Compound & Symmetry & System & Method & Result & expt. \\
\hline
orthorhombic GeSbSe & Pnna & temperature: 600, bands: hse06, doping: 19 & Boltzmann transport at a constant relaxation time (r2SCAN's bands fitted to HSE06's, with spin-orbit coupling) & S (n$_{e}$ = 10¹⁹ cm⁻³, T = 600 K, constant τ) -369 μV K⁻¹; electron conductivity effective mass at 600 K and a carrier concentration of 10¹⁹ cm⁻³ 0.50 m0; n-type complexity factor N$_{v}$*K* at 600 K and n = 10¹⁹ cm⁻³ 2.3; maximum n-type power factor at 600 K (τ = 10 fs) 23.4 μW/(cm K²); maximum n-type power factor along the best axis at 600 K (τ = 10 fs) 38.6 μW/(cm K²); peak σS² along the most favorable axis relative to σS² along the least favorable axis at equal n-type doping (600 K) 6.1 & - \\
rhombohedral Li$_{12}$B$_{4}$O$_{3}$N & R3m & spin polarization neglected & r2SCAN & V/N 9.5 Å³/atom & - \\
monoclinic Al$_{2}$SnO$_{5}$ & Cm & - & r2SCAN & V/N 12.2 Å³/atom & - \\
trigonal LiMgAlF$_{6}$ & P$\bar{3}$1c & - & r2SCAN & high-frequency dielectric constant ε$_{∞}$ (r2SCAN) 1.98 & - \\
Y4C3 & I-43d & temperature: 600, bands: hse06, carriers: holes, doping: 19 & r2SCAN's bands fitted to HSE06's (with spin-orbit coupling) & band gap used in the calculation (HSE06 with spin-orbit coupling) 1.13 eV & - \\
CrB-type HfAl & Cmcm & - & r2SCAN & ρ 9.09 g cm⁻³; energy above the convex hull of competing phases 20 meV/atom; cohesive energy E$_{c}$ 5.43 eV atom⁻¹; N(E$_{F}$) 0.51 per eV per atom & density = 9.042 g/cm³ (X-ray) \\
RbDyP2O7 & P21/c & - & r2SCAN & ρ 3.94 g cm⁻³; energy above the convex hull of competing phases 6 meV/atom & - \\
monoclinic SnSbSe$_{2}$F & C2/m & - & HSE06+D3 & calculated energy band gap 1.09 eV & - \\
cubic Bi$_{4}$Rh$_{4}$O$_{13}$ & F$\bar{4}$3m & - & Meep, on r2SCAN & WGP ER (λ = 248 nm) 47.4 dB; WGP transmittance at 248 nm 41 % & - \\
hexagonal Ca$_{2}$Mo$_{3}$O$_{8}$ & P6$_{3}$mc & - & HSE06 & V/N 12.5 Å³/atom & - \\
Zn8Se7S & F-43m & - & G0W0 with spin-orbit coupling & calculated energy band gap 2.54 eV & - \\
NaBa3Pd3Si20 & Pm-3n & - & r2SCAN & ρ 3.97 g cm⁻³; energy above the convex hull of competing phases 26 meV/atom; cohesive energy E$_{c}$ 4.45 eV atom⁻¹; N(E$_{F}$) 0.48 per eV per atom & - \\
orthorhombic Si$_{2}$O$_{3}$Se & Ima2 & (100) face & r2SCAN+rVV10 & specific surface energy 1.52 J/m^2 & - \\
pyrochlore Y$_{2}$Ge$_{2}$O$_{7}$ & Fd$\bar{3}$m & temperature: 300 & r2SCAN & κ$_{L}$ along the highest-κ direction at 300 K (r2SCAN, BTE) 7.62 W/m-K; average lattice thermal conductivity κ$_{L}$ at 300 K without isotope scattering (Boltzmann transport equation, r2SCAN) 7.65 W/m-K; 4-phonon to total scattering rate ratio for heat-carrying modes (phonon BTE, r2SCAN, 300 K) 7.0 %; MFP below which phonons contribute 50% of κ$_{lat}$ at 300 K (r²SCAN, BTE) 50.2 nm; aa component of the lattice thermal conductivity tensor at 300 K (BTE with r2SCAN force constants) 7.62 W/m-K; lattice thermal cond. κ$_{latt}$ ∥ b (T = 300 K, r2SCAN, Boltzmann eq.) 7.62 W/m-K & - \\
Zn2MnO3 & Cc & start: HSE06 & spin-polarised G₀W₀@HSE06 & height of the lowest empty d state above the conduction band bottom from one-shot GW on top of HSE06 4.38 eV & - \\
zinc-blende MgS & - & - & r2SCAN & net spin moment 0.00 μB per atom & - \\
monoclinic TaOI$_{3}$ & C2/m & - & r2SCAN+rVV10 & net spin moment 0.00 μB per atom & - \\
monoclinic GaAlO$_{3}$ & C2/m & gap: G0W0 & G₀W₀@r2SCAN & calculated minimum direct G0W0 band gap without excitonic effects 6.34 eV & - \\
rhombohedral V$_{2}$TcC & R$\bar{3}$m & - & r2SCAN & calculated energy band gap 0.00 eV & - \\
HfCl & P4/nmm & - & r2SCAN+D4, from the Fermi surface & average Drude plasma frequency 3.41 eV & - \\
rhombohedral Ni$_{3}$Be$_{3}$P & R3m & - & r2SCAN & V/N 9.8 Å³/atom & - \\
orthorhombic CdSbAs & I2$_{1}$2$_{1}$2$_{1}$ & temperature: 900, bands: hse06, carriers: holes, doping: 19 & AMSET without the carriers' screening of phonons (r2SCAN's bands fitted to HSE06's, with spin-orbit coupling) & AMSET hole drift mobility at T = 900 K 36 cm2/V·s; AMSET hole mobility along the second-best axis at 900 K 45 cm2/V·s; polar optical phonon (POP) fraction of intrinsic hole scattering at 900 K 97 %; intrinsic hole–polar-phonon scattering rate at 900 K 110.4 per ps; μ$_{p}$ from AMSET at 900 K and 10¹⁹ holes/cm³ 33 cm2/V·s; electrical conductivity σ computed with AMSET for 10¹⁹ cm⁻³ hole doping at 900 K 56 S/cm & - \\
Ga2GeTe & I-42d & - & r2SCAN+rVV10 & V/N 26.1 Å³/atom & - \\
trigonal PtBi$_{6}$Te$_{2}$ & P$\bar{3}$m1 & - & r2SCAN+D4 & ρ 9.85 g cm⁻³; energy above the convex hull of competing phases 127 meV/atom; N(E$_{F}$) 0.301 per eV per atom & - \\